Calculated properties

1. α-Sn (Fd-3m), Pb substituting for Sn, 1 in 32: HISS density of electronic states g(E) within roughly 0.4 eV on either side of the Fermi level 0.028 states/eV per atom
2. La₂SnI₂ (P-3m1), neutral interstitial argon atom, 35-atom supercell, referenced to the pure elements: HSE06+D3(BJ) (remark: doubtful: it includes the strain energy of another functional's geometry) formation energy 0.67 eV
3. Cd₄Zn₂S₅Se (P3m1), antimony replacing cadmium (site 1 of 4), 1 out of 12: r2SCAN a 4.036 Å, unit-cell edge length c 20.56 Å, mean dopant-site bond length (CN = 4) 2.764 Å, atomic volume change ΔΩ/Ω_0 0.897 %
4. Cu₂Al₃ (P-3m1), nickel replacing copper, 1 out of 12: r2SCAN density of electronic states g(E) within roughly 0.4 eV on either side of the Fermi level 0.233 states/eV per atom
5. CaY₂Au₂CuIn₃(110) surface (Amm2), 3.6 Å thick: r2SCAN nearest-neighbor distance averaged over all atoms 2.728 Å, film thickness t from the outermost nuclear positions 2.118 Å, minimum interatomic distance 2.590 Å
6. Cr₂MoVN₄ (P-6m2): optB88-vdW density of electronic states g(E) within roughly 0.4 eV on either side of the Fermi level 0.521 states/eV per atom
7. Zr7As4 (P-1), Pb substituting for As (site 4 of 4), 1 in 16: PBEsol density of electronic states g(E) within roughly 0.4 eV on either side of the Fermi level 0.720 states/eV per atom
8. Mg₇AuC₁₂ (P1), middle dopant pair: r2SCAN E(pair) − E(isolated defects) -0.619 eV
9. A15 Mo₃Ge, iron replacing germanium, 1 out of 8: MACE-MPA-0 (machine-learned potential) energy of substitution 1.02 eV
10. SrRhO6At (P312): PBEsol volume per atom 14.7 Å3/atom
11. Hf₂VC₃(110) surface (I4/mmm), 9.0 Å thick: HSE12s+SOC electron work function 3.70 eV
12. Mg2HgZnS4 (I-42m), (100) surface, 5.7 Å film: PET-OMat-S+D3(BJ) (machine-learned potential) surface energy γ 1.08 J m⁻²